First-principles data

The reaction O-H* + Mo(NtBu)2(NMe2)2 → O-Mo(NtBu)(NHtBu)(NMe2)2* (Mo(NtBu)2(NMe2)2 = bis(tert-butylimido)bis(dimethylamido)molybdenum) on amorphous SiO2 with a methylated surface, used as a model of SiOCH, having 2.8 Si-CH3 and 1.4 OH per square nanometer (supercell area 1.45 nm², p_gas = 10 Pa) was studied in transition-state theory on ωB97M-V//r²SCAN+rVV10 (remark: r2SCAN+rVV10 missed its lab check on sticking probabilities; one patch of a glass that a learned potential made; the slab may have a lower form; with estimated vibrations), where its log10 of the first-order rate constant for reaction of the adsorbed species, in s⁻¹, at 250 °C equals 7.5.